DFT results

low-cristobalite SiO2(101) (single-silanol coverage: 4.9 nm⁻²), band of the O-H stretch of OH bonded to Si (one mode per cell) at the reacting site before the step O-SiMe3* + Sn(NMe2)4 → O-Sn(NMe2)3* + SiMe3(NMe2) (earlier: SiMe3(NMe2) binds at O-H and loses NMe2 as HNMe2), in-plane cell area of 1.6 nm² by PBEsol → average interatomic distance in the bonds that stretch 0.975 Å